compound & symmetry & case & theory & remark & electron effective mass m* [m0] \\
\hline
Si3Ge3N8 & Pm & -2.25% biaxial strain in the (001) plane & GGA-PBEsol & - & 0.39 \\
Na₂Mg₂CS & P4mm & +1.5% (001) biaxial strain, out-of-plane dimension fixed & GGA-PBEsol & - & 0.16 \\
MgZn3O4 & P3m1 & -0.5% biaxial strain in the (10-10) plane & GGA-PBEsol & - & 0.21 \\
Ge4SSe3 & P4/mmm & - & vdW-DF & - & 0.16 \\
HfZr₂GeO₈ & P2/m & - & rSCAN & - & 0.66 \\
CuAgN₂O₄ & Cm & - & GGA-PBE & doubtful & 2.76 \\
GeZr₂TiO₈ & I4̄ & at the lattice parameters of HfZr₂TiO₈ & GGA-PBEsol & - & 2.38 \\
Zr2SnGeO8 & Cmm2 & - & GGA-PBEsol & - & 0.63 \\
Ca2Mg4SbBi3 & P3m1 & on the lattice of Ca2Mg4AsBi3 & r²SCAN & - & 0.32 \\
ordered Cd₀.₅Zn₀.₅S₀.₅Se₀.₅ & P3m1 & - & LAK & - & 0.18 \\
ordered Ta₀.₅Nb₀.₅N & Pc & - & GGA-PBEsol & doubtful & 0.44 \\
Sb4S3Se3 & Pm & - & LDA & - & 0.39 \\
HfZr₂SnO₈ & Pmm2 & - & GGA-PBE & - & 0.46 \\
w-aluminium nitride & - & +1% [0001] uniaxial strain & GLLB-SC & - & 0.31 \\
alpha-quartz germanium(IV) oxide & - & +2% (101̄0) biaxial strain, out-of-plane dimension fixed & GGA-PBE & - & 0.43 \\
KAu₃S₂ & C2/m & - & PBE+D3 & - & 0.38 \\
ordered Hf₀.₅Zr₀.₅GeO₄ & I4̄ & biaxial ε∥ = -1%, (001) plane & r²SCAN & doubtful & 1.06 \\
ordered In₁.₅Ga₀.₅O₃ & R3 & - & GLLB-SC & - & 0.24 \\
CaCl2 & - & sheet, +3% uniaxial strain in its plane, at right angles to a shortest lattice vector, other dimensions held & LDA & doubtful & 0.97 \\
SnSi3O8 & C2/m & - & r²SCAN & - & 0.39 \\
tetragonal zinc(II) fluoride & - & +3% [001] uniaxial strain & r²SCAN & - & 0.44 \\
MgSn₂O₅ & Cmcm & - & GGA-PBE & - & 0.26 \\
Hf₂TiVO₈ & Cm & - & PBE+U & doubtful & 3.76 \\
AlB₅As₆ & P6̄2m & - & PBE+D3(BJ) & doubtful: the gap is so narrow that the bands may be inverted & 0.28 \\
YSc₂InN₄ & I4/mmm & - & LDA & - & 0.31 \\
tetragonal Ruddlesden-Popper Sr₃Hf₂O₇ & - & +1.2% [110] uniaxial strain & GGA-PBE & - & 0.52 \\
ordered AlAs₀.₅Sb₀.₅ & P3m1 & -1% [0001] uniaxial strain & r²SCAN & - & 0.13 \\
ScPb₂TaO₆ & Pmm2 & +1% [001] uniaxial strain & GGA-PBE & - & 0.35 \\
Ta2O5 & Cm & +1.5% shear strain between [100] and [010] & LDA & doubtful: the differences between the cells may be largely numerical noise or rounding & 2.32 \\
ordered Al₀.₅Sc₀.₂₅In₀.₂₅N & P2/m & ε = +2.4% along [001], all other strain components zero & GGA-PBEsol & - & 0.39 \\
HfSnS₄ & P3̄m1 & at 2 GPa & GLLB-SC & - & 0.46 \\
MoTe₄Br & P1̄ & at 2 GPa & r2SCAN+D3(BJ) & - & 0.37 \\